First-principles data

ZnPt<sub>4</sub>Nb<sub>2</sub>Mg (space group R-3m, #166); optB88-vdW (remark: doubtful: it includes the strain energy of another functional's geometry); E<sub>form</sub> -0.58 eV atom⁻¹
CdSiP2 (space group I-42d), +0.75% biaxial strain in the (001) plane; r²SCAN; m<sub>h</sub>* (harmonic average over directions) 0.290 m₀; strain energy per atom 0.760 meV/atom; half-trace of the in-plane stress tensor (compression negative) 0.758 GPa; vs lab value: unstrained CdSiP2 (chalcopyrite, I-42d): hole mass = 0.7 m_e
Au<sub>3</sub>AgPd<sub>4</sub>Ti<sub>4</sub> (space group Imm2, #44); PBEsol; V/N 15.6 Å^3/atom
TiSi2-type Al<sub>2</sub>Ru, ε<sub>biax</sub> = -1% in the (001) plane; HSE06; V/N 13.4 Å^3/atom
Zr<sub>3</sub>Ge (space group Pm-3n, #223), in the Nb<sub>3</sub>Ge lattice; PET-OMat-S (machine-learned potential); bulk modulus K 187 GPa
YMg<sub>5</sub> (space group P4/mmm, #123); MACE-MPA-0 (machine-learned potential); V/N 24.5 Å^3/atom
R-Nb<sub>2</sub>O<sub>5</sub> (space group C2/m, #12), ε<sub>biax</sub> = +2% in the (010) plane; MACE-MPA-0+D3(BJ) (machine-learned potential); strain energy per atom 7.747 meV/atom; half-trace of the in-plane stress tensor (compression negative) 4.075 GPa
Al<sub>3</sub>RhCd<sub>2</sub> (space group R-3m, #166), pressurized to 10 GPa; r2SCAN+SOC; V/N 15.7 Å^3/atom
Ta<sub>2</sub>NiO<sub>6</sub> (space group P-42<sub>1</sub>m, #113); HSE06; onset of the high-absorption region (α ≥ 10/μm) 4.828 eV; power reflection coefficient at 589 nm 13.93 %; real part of the complex refractive index at 589 nm 2.191; extinction coefficient at 589 nm 0.000; real part of the complex refractive index at 193 nm 2.957; extinction coefficient at 193 nm 1.153
AgScCa<sub>2</sub>Te<sub>4</sub> (space group P2/m, #10); PET-MAD-S 1.6 (machine-learned potential); G<sub>Hill</sub> 20.93 GPa; E<sub>Hill</sub> 54.83 GPa; Voigt-Reuss-Hill Poisson ratio ν<sub>VRH</sub> 0.310; isotropic aggregate V<sub>P</sub> 3.808 km/s; transverse wave speed c<sub>T</sub> in a polycrystalline solid 1.998 km/s; Debye temperature from elastic constants 215.5 K
Au<sub>5</sub>Mo (space group P2/m, #10), ε<sub>biax</sub> = -0.8% in the (001) plane; PBEsol; cell length a 4.234 angstrom; lattice parameter b 4.006 angstrom; unit-cell parameter c 6.312 angstrom; density 17.79 g cm⁻³; average nearest-neighbour interatomic distance 2.793 angstrom; shortest bond length from Mo to its first coordination sphere 2.793 angstrom
Nb<sub>3</sub>TaN<sub>4</sub> (space group Pmm2, #25); SCAN; density of states N(E) averaged over approximately E<sub>F</sub> ± 0.4 eV 0.193 states/eV per atom